Within transition-state theory on HSE06-D3(BJ)//r2SCAN+rVV10, methoxo(methyl)bis(methylcyclopentadienyl)hafnium adsorbed on a full inhibitor layer of ethanol (bound by EtOH + OH* → C2H5O* + H2O; 5.9 per nm²) on amorphous HfO2 surface with an OH density of 6.7 nm⁻² (1.19 nm² periodic slab, gas held at 10 Pa) (remark: not checked against measurements; one patch of a glass that a learned potential made; with estimated vibrations) is found to have a log10 of the equilibrium fractional coverage by the intact molecule at 250 °C, ignoring reactions of -7.0.